Calculated properties

Formula & Case & Theory & Remark & Intrinsic coercive field from the path's steepest slope (forward) [MV/cm] & Intrinsic coercive field from the path's steepest slope (backward) [MV/cm] \\
\hline
ZrO$_{2}$:Sr (Pca2₁, 3.12% cation-site substitution, 1.56% of O sites vacant for charge balance) & ε = -1% (biaxial), (111) film, Zr$_{31}$SrO$_{63}$ SQS supercell, uniform P reversal, oxygen moving across the cation planes via a Pbcm structure & DFT-LDA & the same calculation in r2SCAN+rVV10 missed its lab check; real films switch at far lower fields & 16.5 & 15.5 \\
o-ZrO$_{2}$ (Pca21) with 6.25 cation % Sr filled layer by layer into adjacent cation planes stacked along [001] and compensating vacancies at 3.12% of the O positions & Zr$_{30}$Sr$_{2}$O$_{62}$ simulation cell under stress-free conditions, homogeneous 180° switching with the roles of the ferroelectric and spacer layers reversed & DFT (PBEsol) & the same calculation in r2SCAN+rVV10 missed its lab check; real films switch at far lower fields & 5.9 & 5.4 \\
ZrO$_{2}$:Sc (Pca2₁, 6.25% cation-site substitution, 1.56% of O sites vacant for charge balance) & ε = -1% (biaxial), (001) film, Zr$_{30}$Sc$_{2}$O$_{63}$ SQS supercell, uniform P reversal, oxygen moving across the cation planes via a Pbcm structure & DFT (r2SCAN) & the same calculation in r2SCAN+rVV10 missed its lab check; real films switch at far lower fields & 15.6 & 15.4 \\
Hf$_{0.5}$Zr$_{0.5}$O$_{2}$:Cd (Pca2₁, 6.25% cation-site substitution, 3.12% of O sites vacant for charge balance) & zero stress, one Hf$_{15}$Zr$_{15}$Cd$_{2}$O$_{62}$ SQS supercell, coherent switching path through the t-phase & DFT-LDA & the same calculation in r2SCAN+rVV10 missed its lab check; real films switch at far lower fields & 9.2 & 5.1 \\
La-doped wurtzite Al$_{0.67}$Sc$_{0.33}$N with La on 8.33% of cation sites & ε = -1% (biaxial), (0001) film, Al$_{28}$Sc$_{16}$La$_{4}$N$_{48}$ SQS supercell, collective wurtzite-to-wurtzite inversion via the layered-hexagonal geometry & r²SCAN+rVV10 & this method missed its lab check; real films switch at far lower fields & 33.8 & 31.0 \\
polar orthorhombic (Pca21) Hf0.5Zr0.5O2 with Si on 6.25% of the cation sites & stress-free, one quasi-random Hf15Zr15Si2O64 cell, uniform polarization reversal with oxygen crossing the cation planes, through Pbcm & DFT-LDA & the same calculation in r2SCAN+rVV10 missed its lab check; real films switch at far lower fields & 19.1 & 19.4 \\
La/Nb co-substituted Pca2₁ ZrO$_{2}$ (La on 12.5% of cation sites, Nb on 12.5% of cation sites) & zero stress, one Zr$_{24}$La$_{4}$Nb$_{4}$O$_{64}$ SQS supercell, coherent switching path through the t-phase & DFT-LDA & the same calculation in r2SCAN+rVV10 missed its lab check; the polar phase is strongly distorted; real films switch at far lower fields & 6.6 & 6.7 \\
ZrO$_{2}$:Ni (Pca2₁, 6.25% cation-site substitution, 3.12% of O sites vacant for charge balance) & zero external stress, single Zr$_{30}$Ni$_{2}$O$_{62}$ SQS cell, concerted ferroelectric switching by O migration across the cation layers via Pbcm & r²SCAN+rVV10 & this method missed its lab check; real films switch at far lower fields & 24.4 & 10.7 \\
Pca2_1 ZrO$_{2}$:Ce (6.25% of cation sites) with the dopants placed in successive adjacent cation planes perpendicular to the polar phase's c axis & Zr$_{30}$Ce$_{2}$O$_{64}$ simulation cell under stress-free conditions, homogeneous 180° switching with the roles of the ferroelectric and spacer layers reversed & DFT (PBEsol) & the same calculation in r2SCAN+rVV10 missed its lab check; real films switch at far lower fields & 8.0 & 8.5 \\
polar orthorhombic HfO$_{2}$ with Ce substituting for 6.25% of the cations & ε = -1% (biaxial), (111) film, Hf$_{30}$Ce$_{2}$O$_{64}$ SQS supercell, uniform P reversal, oxygen moving across the cation planes via a Pbcm structure & DFT-LDA & the same calculation in r2SCAN+rVV10 missed its lab check; real films switch at far lower fields & 20.3 & 19.5 \\
wurtzite Al0.67Sc0.33N with Lu on 2.08% of the cation sites & stress-free, one quasi-random Al31Sc16LuN48 cell, uniform polarization reversal through the layered hexagonal structure & DFT-LDA & the same calculation in r2SCAN+rVV10 missed its lab check; real films switch at far lower fields & 7.9 & 8.2 \\
wurtzite-structure GaN containing 8.33 at.% magnesium and 8.33 at.% hafnium relative to total cations & σ = 0, Ga$_{40}$Mg$_{4}$Hf$_{4}$N$_{48}$ SQS (one configuration), homogeneous P reversal, wurtzite → h-BN-like → inverted wurtzite & DFT (r2SCAN) & the same calculation in r2SCAN+rVV10 missed its lab check; real films switch at far lower fields & 31.6 & 29.9 \\